First-principles data

Q: What does r²SCAN+rVV10 and r²SCAN give for Au3NbSe2Te2 (Cmm2, #35) (remark: signs depend on the cell's orientation)?
A: The piezoelectric coefficient d15 is -10.4 pC/N, the piezoelectric coefficient d24 is 11.7 pC/N, the piezoelectric coefficient d31 is -2.9 pC/N, the piezoelectric coefficient d32 is 3.3 pC/N and the piezoelectric coefficient d33 is 0.3 pC/N.

Task: estimate the r2SCAN result for AlBiO3 (R3m, #160) (remark: signs depend on the cell's orientation).
Answer: piezoelectric coefficient d15 174 pC/N, piezoelectric coefficient d22 -34.5 pC/N, piezoelectric coefficient d31 5.2 pC/N and piezoelectric coefficient d33 8.1 pC/N

Task: estimate the r2SCAN result for AgLa3S7Si (P6_3, #173) (remark: signs depend on the cell's orientation).
Answer: piezoelectric coefficient d14 -3.5 pC/N, piezoelectric coefficient d15 -6.6 pC/N, piezoelectric coefficient d31 -4.7 pC/N and piezoelectric coefficient d33 7.2 pC/N

Q: What does r2SCAN give for BaSrGeO4 (P212121) (remark: signs depend on the cell's orientation)?
A: The piezoelectric coefficient d14 is -1.9 pC/N, the piezoelectric coefficient d25 is -0.3 pC/N and the piezoelectric coefficient d36 is 4.5 pC/N.

Q: What does r²SCAN+U and HSE06 give for MgMn2O12Si4 (C2, #5) (remark: signs depend on the cell's orientation)?
A: The piezoelectric coefficient d34 is -1.0 pC/N and the piezoelectric coefficient d36 is -3.3 pC/N.

Task: estimate the r2SCAN result for OZn (P3m1, #156) (remark: signs depend on the cell's orientation).
Answer: piezoelectric coefficient d15 -13.7 pC/N, piezoelectric coefficient d22 0.0 pC/N, piezoelectric coefficient d31 -5.0 pC/N and piezoelectric coefficient d33 10.0 pC/N

Task: estimate the r2SCAN result for cristobalite-type AsBO4 (remark: signs depend on the cell's orientation).
Answer: piezoelectric coefficient d14 1.5 pC/N, piezoelectric coefficient d15 3.0 pC/N, piezoelectric coefficient d31 2.9 pC/N and piezoelectric coefficient d36 10.2 pC/N

Q: What does r2SCAN give for Ca2CdP2 (Cmc2_1, #36) (remark: signs depend on the cell's orientation)?
A: The piezoelectric coefficient d15 is 1.6 pC/N, the piezoelectric coefficient d24 is -6.2 pC/N, the piezoelectric coefficient d31 is 0.2 pC/N, the piezoelectric coefficient d32 is -10.4 pC/N and the piezoelectric coefficient d33 is 15.6 pC/N.

Task: estimate the r²SCAN and HSE06 result for Gd5Y3O12 (I212121) (remark: signs depend on the cell's orientation).
Answer: piezoelectric coefficient d14 0.1 pC/N, piezoelectric coefficient d25 0.0 pC/N and piezoelectric coefficient d36 0.0 pC/N

Q: What does r²SCAN and PBEsol+U give for CrIn2S6Sc (R3, #146) (remark: signs depend on the cell's orientation)?
A: The piezoelectric coefficient d11 is -0.6 pC/N, the piezoelectric coefficient d14 is 3.0 pC/N, the piezoelectric coefficient d15 is 4.7 pC/N, the piezoelectric coefficient d22 is 2.1 pC/N, the piezoelectric coefficient d31 is 1.9 pC/N and the piezoelectric coefficient d33 is -5.3 pC/N.

Q: What does r2SCAN give for BeMgP4Sn2 (I-4, #82) (remark: signs depend on the cell's orientation)?
A: The piezoelectric coefficient d14 is 0.9 pC/N, the piezoelectric coefficient d15 is -0.4 pC/N, the piezoelectric coefficient d31 is -0.6 pC/N and the piezoelectric coefficient d36 is 0.1 pC/N.

Q: What does r²SCAN+rVV10 and r²SCAN give for In2Mg3Se6 (R3, #146) (remark: signs depend on the cell's orientation)?
A: The piezoelectric coefficient d11 is -0.5 pC/N, the piezoelectric coefficient d14 is 1.4 pC/N, the piezoelectric coefficient d15 is -10.6 pC/N, the piezoelectric coefficient d22 is 0.1 pC/N, the piezoelectric coefficient d31 is -5.2 pC/N and the piezoelectric coefficient d33 is 8.6 pC/N.

Q: What does r²SCAN+rVV10 and r²SCAN give for KSbZn (P-6m2, #187) (remark: signs depend on the cell's orientation)?
A: The piezoelectric coefficient d22 is -2.6 pC/N.

Q: What does r²SCAN+rVV10 and r²SCAN give for Ba2SSe3 (P1, #1) (remark: signs depend on the cell's orientation)?
A: The piezoelectric coefficient d31 is -1.7 pC/N, the piezoelectric coefficient d32 is 1.7 pC/N, the piezoelectric coefficient d33 is 0.3 pC/N, the piezoelectric coefficient d34 is 1.8 pC/N, the piezoelectric coefficient d35 is -0.3 pC/N and the piezoelectric coefficient d36 is 0.5 pC/N.

Task: estimate the r²SCAN+rVV10 and r²SCAN result for Ca2ZnSb2 (Cmc21) (remark: signs depend on the cell's orientation).
Answer: piezoelectric coefficient d15 -0.9 pC/N, piezoelectric coefficient d24 -10.5 pC/N, piezoelectric coefficient d31 -12.1 pC/N, piezoelectric coefficient d32 -24.9 pC/N and piezoelectric coefficient d33 65.7 pC/N

Task: estimate the r²SCAN+rVV10 and r²SCAN result for HfS6Zr (Pm, #6) (remark: signs depend on the cell's orientation).
Answer: piezoelectric coefficient d11 0.0 pC/N, piezoelectric coefficient d12 0.0 pC/N, piezoelectric coefficient d13 0.1 pC/N, piezoelectric coefficient d15 0.7 pC/N, piezoelectric coefficient d24 0.2 pC/N and piezoelectric coefficient d26 0.0 pC/N